According to DFT-r2SCAN, Ag2 Ge1 S3 [Cmc2₁] has a median optical excitation energy of 5.122 eV.